When the Nb2Cu3Al(10-10) surface (space group P6_3/mmc) (thickness t = 12.8 Å) is calculated with PET-OMat-S (machine-learned potential), the surface energy is 1.96 J/m².

We ran r²SCAN+D3(BJ) on Cd replacing Ga in BaGaBO3F2 (space group P6_3/m) (substituted fraction x = 1/6) and found that its net spin moment of the cell is 1 μB and its largest spin moment on one atom is 0.155 μB.

We ran LDA on Nb substituting for Ru in Ru2B3 (space group P63/mmc) (1 in 16) (remark: doubtful: it includes the strain energy of another functional's geometry) and found that its substitution energy is 0.41 eV.

We ran MS-B86bl on Ge substituting for In in InGa5S6 (space group P3m1) (1 in 4) (remark: doubtful: the moment doesn't fit the electron count, so bands are partly filled on this k-mesh) and found that its net spin moment of the cell is 0.774 μB and its largest spin moment on one atom is 0.156 μB.

When the (11-20) surface of mitrofanovite Pt3Te4 (space group R-3m) (6.0 Å film) is calculated with r2SCAN, the surface energy is 0.93 J/m².

We ran PBEsol on InGa4PN3Sb (space group Cm) (remark: doubtful: the cell and its end members may not have kept one structure) and found that its energy of mixing from InGa4P4Sb and InGa4N4Sb in the Imm2 structure is 83.22 meV/atom.

We ran PBEsol on CuHg2BS4 (space group I-4) (remark: doubtful: the gap is so narrow that the bands may be inverted) and found that its mean electron mass is 0.07 electron masses.

We ran r2SCAN on Ti2Ru3Ni2Al3 (space group C2/m) and found that its volume is 13.2 Å³ per atom.

We ran r2SCAN on W substituting for Nb in NbIr (space group P4/mmm) (6.25% W) and found that its density of states within about 0.4 eV of the Fermi level is 0.753 states/eV per atom.

We ran LAK on Ba2MoWO6 (space group Fm-3m) and found that its net moment is 0.20 μB per atom.

When Na substituting for Ca in Ca2Nb2O7 (space group C2/m) (1 in 6) is calculated with r²SCAN+D3(BJ), the net spin moment of the cell is 1 μB and the largest spin moment on one atom is 0.136 μB.

We ran r²SCAN+rVV10 on Hg replacing Cd (site 2 of 3) in Cd3PI3 (space group Pm) (substituted fraction x = 1/12) and found that its computed widest gap near the Fermi level is 1.692 eV and its computed gap between filled and empty levels is 1.692 eV.

When a (001)-oriented film of ZrTi3Nb3 (with a thickness of about 15 Å, orientation given in the ordered crystal's own axes) is calculated with optB88-vdW, the density of states within about 0.2 eV of the Fermi level is 1.503 states/eV per atom.

We ran PBEsol on La4RhGa3 (space group Pmm2) and found that its density of states within about 0.4 eV of the Fermi level is 0.978 states/eV per atom.

We ran PBEsol on Ti substituting for Sc in Y2ScAlO6 (space group R-3) (1 in 4) and found that its net spin moment of the cell is 1 μB and its largest spin moment on one atom is 0.584 μB.

We ran HISS on a (10-10)-oriented film of RuCoCu (about 9 Å thick, with palladium in place of the outermost copper) (remark: doubtful) and found that its work function is 4.39 eV.

We ran r²SCAN+rVV10 on a neutral Ge-on-Sn antisite (site 1 of 2) in Sn2Ge6Se7Te (space group Pm) (32-atom cell) and found that its mean outward shift of the defect site's first shell of neighbours is -0.068 Å and its largest shift of a host atom is 0.089 Å.

When NbW3Ni4Ge4 (space group Pm) is calculated with HSE06, the computed band gap is 0.00 eV.

We ran PET-OMAD-S (machine-learned potential) on the (0001) surface of HfGe2 (space group P6222) (7.0 Å film) and found that its surface energy is 1.64 J/m².

We ran PBEsol on a neutral Al monovacancy (site 6 of 6) in Al3NP2 (space group P3m1) (48-atom simulation cell) (remark: doubtful: the moment doesn't fit the electron count, so bands are partly filled on this k-mesh) and found that its net spin moment of the cell is 1.833 μB and its largest spin moment on one atom is 0.353 μB.

When Ga replacing Zn in HfCu4Zn4 (space group I4/mmm) (substituted fraction x = 1/12) is calculated with r2SCAN, the substitution energy is -0.10 eV.

We ran SOGGA on HfAu4 (space group Fmmm) and found that its volume is 17.4 Å³ per atom.

When La replacing vanadium (12-fold site) in V5Se4 (space group I4/m) (substituted fraction x = 1/15) is calculated with r2SCAN, the density of states within about 0.4 eV of the Fermi level is 0.822 states/eV per atom.

When Zr replacing W in WMoGe2Si2 (space group Amm2) (substituted fraction x = 1/6) is calculated with HSE06, the density of states within about 0.4 eV of the Fermi level is 0.183 states/eV per atom.

When the PdAu2In(100) surface (space group I-4m2) (thickness t = 10.3 Å) is calculated with r2SCAN, the surface energy is 1.08 J/m².

When the ordered MgSe0.5Te0.5(110) surface (space group I-42d) (thickness t = 17.5 Å) is calculated with HSE06, the mean distance to the nearest neighbour is 2.609 Å, the distance between the film's outermost nuclei is 15.82 Å and the shortest distance between two atoms is 2.489 Å.

When a (001)-oriented film of Ta4Mo (approx. thickness: 8 Å, orientation: {100} (parent cubic basis)) is calculated with HSE06, the work function is 3.95 eV.

When MgPb3S2Se2 (space group R-3m) is calculated with PET-OMat-S (machine-learned potential), the elastic constant C44 is 40.67 GPa, the Poisson's ratio (Hill average) is 0.278, the longitudinal speed of sound in a polycrystal is 3.567 km/s, the transverse speed of sound in a polycrystal is 1.978 km/s and the elastic Debye temperature is 221.4 K.

When MgZn2-type KNa2 is calculated with mTASK, the density of states within about 0.4 eV of the Fermi level is 0.474 states/eV per atom.

When the (001) surface of HfTaGe (space group P4/nmm) (22.2 Å film) is calculated with HSE06, the density of states within about 0.2 eV of the Fermi level is 0.562 states/eV per atom.

When Ba2SrLu2O5Te (space group I4/mmm) is calculated with MACE-MPA-0 (machine-learned potential), the energy of formation is -3.05 eV per atom.

We ran r2SCAN on ZrTiV2Mo4N8 (space group C2/m) and found that its volume is 9.9 Å³ per atom.